Calculated properties

Formula & Symmetry & Case & Method & Remark & Result \\
\hline
CuZr4As & P4/mcc & (101) face, film thickness 6.2 Å & HSE12 & doubtful: it includes the strain energy of another functional's geometry & surface energy 1.78 J/m2 \\
HfSc3C2Sb2 & P3m1 & Lu(Sc) defect (site 2 of 3), 1/12 substitution & DFT-PBEsol & - & density of states within about 0.4 eV of the Fermi level 0.420 states/eV per atom \\
Ga6Cu4La & P-6m2 & Si(Ga) defect (12-fold site), 1/18 substitution & r2SCAN+SOC & doubtful: it includes the strain energy of another functional's geometry & substitution energy 0.59 eV \\
FePt4 & I4/m & (100) surface, 12.2 Å film & DFT-HSE06 & - & computed band gap 0.00 eV \\
Zr2AsN & - & (110)-oriented film, approx. thickness: 8 Å, orientation: {100} (parent cubic basis) & rev-vdW-DF2 & - & work function 3.76 eV \\
La4GeAsS2 & P2/m & neutral As-on-S antisite (site 1 of 2), 32-atom cell & DFT (LDA) & - & density of states within about 0.4 eV of the Fermi level 0.265 states/eV per atom \\
HgAg2I4 & I-42m & (101) face, film thickness 11.3 Å & HSE12s & - & electron affinity 3.96 eV \\
SnPbSSe & P2_1/m & (010) face, film thickness 4.2 Å & DFT (LDA) & - & computed band gap 1.24 eV \\
Ta3GeSi5 & - & (001)-oriented film, t_film ≈ 13 Å, surface ∥ parent {0001}_hex & r2SCAN+rVV10 & - & density of states within about 0.2 eV of the Fermi level 0.604 states/eV per atom \\
SrGe3 & I4/mmm & Si(Ge) defect (site 2 of 2), 1/24 substitution & DFT-r2SCAN & - & density of states within about 0.4 eV of the Fermi level 0.376 states/eV per atom \\
ordered In0.2Ga0.8Sb & I-4 & (100) face, film thickness 9.8 Å & DFT-HSE06 & - & computed band gap 1.17 eV \\
AlMn3B4 & Pmmm & - & DFT-HSE06 & - & density of states within about 0.4 eV of the Fermi level 0.284 states/eV per atom; spin polarisation near the Fermi level -45.92 %; largest spin moment on one atom 2.718 μB \\
YCa3 & P4/nmm & (101) face, film thickness 11.1 Å & DFT-PBEsol & - & surface energy 0.66 J/m2 \\
ReMnBa2O6 & I4/mmm & neutral V(Ba) defect, supercell of 30 atoms & HSEsol & - & net spin moment of the cell 14 μB; largest spin moment on one atom 4.227 μB \\
Cd4SiGe3P4As4 & P1 & - & vdW-DF3-opt2 & doubtful: it includes the strain energy of another functional's geometry & formation energy -0.09 eV/atom \\
InCu2Sc2 & P4/mbm & (100) face, film thickness 14.3 Å & optB86b-vdW & - & density of states within about 0.2 eV of the Fermi level 0.897 states/eV per atom \\
Al4Cu3AgLa2 & P-4m2 & Au(Ag) defect, 1/4 substitution & DFT (LDA) & doubtful: it includes the strain energy of another functional's geometry & substitution energy -1.02 eV \\
RhKF6 & R-3 & (11-20) face, film thickness 11.2 Å & HSE12s & - & ionization energy 10.43 eV \\
Mo4Ge3Si5 & P4mm & Nb substituting for Mo (site 4 of 4), 1 in 16 & DFT-r2SCAN & - & lattice constant a 3.249 Å; lattice constant c 15.98 Å; mean distance from the doped site to its 10 nearest neighbours 2.654 Å; change in volume per atom 0.511 % \\
Al3CoSc2 & P6_3/mmc & - & AM05 & - & density of states within about 0.4 eV of the Fermi level 0.771 states/eV per atom \\
Sn4Pb2S3Se3 & P-3m1 & Te(Se) defect (next to 6 Sn), 1/9 substitution & DFT-HSE06 & doubtful: the run may have ended in a false, metastable or unconverged electronic or spin state & computed gap between filled and empty levels 0.156 eV \\
RuFeAl2 & Fm-3m & (110) surface, 8.3 Å film & DFT-r2SCAN & - & density of states within about 0.2 eV of the Fermi level 0.471 states/eV per atom; spin polarisation near the Fermi level -27.12 %; largest spin moment on one atom 2.857 μB \\
Mn4MoV & F-43m & neutral v(V) defect, supercell of 24 atoms & DFT-r2SCAN & - & mean outward shift of the defect site's first shell of neighbours -0.034 Å; largest shift of a host atom 0.083 Å \\
Ba2Cu3O5 & C2/m & Zn substituting for Cu (4-fold site), 1 in 15 & DFT-r2SCAN & - & density of states within about 0.4 eV of the Fermi level 0.280 states/eV per atom \\